Computed values

Q: What does HSE06 ΔSCF on r²SCAN+rVV10 geometries give for a C atom (bonded to H and 2 C; C-C 1.37 to 1.44 Å) of intact adsorbed pyrrole on SiO2 (amorphous, dried, strained and exposed Si, free OH: 1.4/nm²) (surface coverage 0.69 nm⁻²) (remark: its lab check passed, but had no case like this; one small patch, and a learned potential made the glass; the surface is metastable, as it has a lower form; less sure, as electrons probably drifted into a level that the hole pulls down)?
A: The C 1s XPS peak position on a binding-energy scale zeroed at the adsorbate-free surface's vacuum level and calibrated with one measured line is 291.72 eV.

Task: estimate the RPBE ΔSCF on r²SCAN+rVV10 geometries result for a C atom (bonded to H and 2 C, and to Mo of the surface; C-C 1.43 to 1.45 Å, C-surface Mo 2.55 Å; one of 3 alike) of intact adsorbed benzene on clean Mo(110) surface (surface coverage 0.89 nm⁻²) (remark: its lab check passed, but had no case like this).
Answer: EB(C 1s) (EF = 0, calibrated to one experimental line) 284.53 eV

Q: What does PBEsol ΔSCF on r²SCAN+rVV10 geometries give for a C atom (bonded to 3 H and C; C-C 1.53 Å; one of 2 alike) of intact adsorbed AlEt3 on bare (100)-oriented silicon surface with asymmetric dimers in a primitive (2×2) pattern (surface coverage 0.85 nm⁻²) (remark: its lab check passed, but had no case like this; at best metastable, as a reacted form is lower)?
A: The C 1s XPS peak position on a binding-energy scale zeroed at the adsorbate-free surface's vacuum level and calibrated with one measured line is 288.92 eV.

Q: What does r²SCAN ΔSCF on r²SCAN+rVV10 geometries give for a C atom (in CH3Zn; bonded to 3 H and Zn) of reacted ZnMe2 (split into CH3Zn (on Ir) and CH3 (on Ir)) on Ir(111), with a quarter layer of O in fcc hollows (2×2) (coverage 0.98 per nm²) (remark: its lab check passed, but had no case like this; other products may be lower)?
A: The EB(C 1s) (EF = 0, calibrated to one experimental line) is 282.63 eV.